First-principles data

[PBEsol] rhombohedral Co3 Ge4 Mo1 [R3, no. 146]: E_form = -0.18 eV/atom
[SCAN] tetragonal Ag1 La1 O6 Ti2 [P4/mmm, no. 123] (remark: doubtful): reciprocal of the direction-averaged inverse hole effective mass = 1.507 mₑ